the potassium silver chloride KAg3Cl4 (I-42m) was studied in r²SCAN+rVV10, where its K 3p orbital occupancy per atom equals 6.0, its barycentre of the filled part of the K 3p band referenced to the valence band edge Ev equals -12.92 eV, its Ag 4d orbital occupancy per atom equals 9.9, its barycentre of the filled part of the Ag 4d band referenced to the valence band edge Ev equals -2.60 eV, its Cl 3p orbital occupancy per atom equals 5.6 and its barycentre of the filled part of the Cl 3p band referenced to the valence band edge Ev equals -3.32 eV.
Sr2Ag2In3 intermetallic (C2/m) was studied in r2SCAN, where its λ at the reflectance dip equals 400 nm and its reflectivity at the dip wavelength equals 55 %.
Within r2SCAN, Sc2Ir2Ga3Al intermetallic (Cm) is found to have a Sc-3d N(EF) per eV per Sc atom of 0.81, an Ir-5d N(EF) per eV per Ir atom of 0.45, a Ga-4s N(EF) per eV per Ga atom of 0.035, a Ga-4p N(EF) per eV per Ga atom of 0.37 and an Al-3p N(EF) per eV per Al atom of 0.36.
Within r2SCAN, the thulium iridium germanide Tm3Ir4Ge13 (Pm-3n) is found to have a DOS at EF of 0.33 per eV per atom.